Computed values

Formula; Space group; System; Theory; Defect formation energy of the +1 charge state for E_F at the valence band edge [eV]; Defect formation energy of the 0 charge state for E_F at the valence band edge [eV]; Defect formation energy of the -1 charge state for E_F at the valence band edge [eV]
Ba3P3Sn; P2_1/c, monoclinic; point defect C_P, 4e (0.17, 0.13, 0.43), under optimal growth conditions for forming this defect; r²SCAN+rVV10 with HSE06 band edges; 3.48; 3.60; 3.93